r2SCAN+rVV10 predicts that vanadium on W's site beside an adatom of H in free-standing monolayer 2H-WS2 (remark: the same atoms are lower as another defect; such values missed their lab check) has an ε(-1/0) − E_v of 1.80 eV, an E_c − ε(-1/0) of 0.18 eV and a vacuum-aligned ε(0/-1) of -4.16 eV.
r2SCAN+rVV10 predicts that substitutional defect P_S in an unsupported GaS sheet one monolayer thick (remark: such values missed their lab check) has an ε(0/+1) − E_v of -0.10 eV, an E_c − ε(0/+1) of 2.91 eV, a vacuum-aligned ε(+1/0) of -6.60 eV, an ε(-1/0) − E_v of 1.12 eV, an E_c − ε(-1/0) of 1.69 eV and a vacuum-aligned ε(0/-1) of -5.37 eV.
DD-r2SCAN gives Cu incorporated on the Hf sublattice in ordered Hf0.5Zr0.5O2 in No. 7 (spin state with total moment 3 μB for defect charge +2 and 4 μB for defect charge +1, metastable form of the defect at charge +2) (remark: the same atoms are lower as another defect; may be a broken-symmetry spin state; one charge is never the lowest (negative U); the spin is unsure; the host itself traps this carrier about as well) an ε(+1/+2) − E_v of 0.77 eV and an E_c − ε(+1/+2) of 5.56 eV.
DD-RSH-CAM gives La incorporated on the Y sublattice in rhombohedral YOF in No. 166 (remark: the carriers may be the host's own; less sure for a partly filled d or f shell; a charge may not be stable; the host's gap may be too wide) an ε(-1/0) − E_v of 7.42 eV and an E_c − ε(-1/0) of 1.10 eV.
r2SCAN with HSE06 band edges + a polaron self-interaction correction gives Ta incorporated on the Ba sublattice in tetragonal TiBaO3 in No. 99 (remark: the perfect host is probably unstable at 0 K; spin-orbit coupling matters here, and is left out; less sure for a partly filled d or f shell; the host's gap is unsure) an ε(+2/+3) − E_v of 3.18 eV and an E_c − ε(+2/+3) of 0.12 eV.
r2SCAN gives the C vacancy in 4H-SiC (cubic-like C lattice site (k), N↑ − N↓ = 1 at charge +1 and 0 at charge 0 (moments in μB), local-minimum but not lowest-energy structure at charge 0) (remark: this method missed its lab check) an ε(0/+1) − E_v of 1.46 eV and an E_c − ε(0/+1) of 1.15 eV.
rev-vdW-DF2 gives a single Ti atom adsorbed on free-standing puckered SnS monolayer (remark: the same atoms are lower as another defect; an unsure charge correction; such values missed their lab check) an ε(+1/+2) − E_v of 0.27 eV, an E_c − ε(+1/+2) of 1.24 eV and a vacuum-aligned ε(+2/+1) of -4.53 eV.
PBEsol on r2SCAN geometries gives Zn interstitial in a-ZrO2 (most stable site in each amorphous cell, cell-averaged) (remark: not checked against measurements; a learned potential made the glass; charge or spin leaves the guest in some cells; a charge between them is left out, as it didn't stay on the guest) an ε(0/+2) − E_v of 2.97 eV.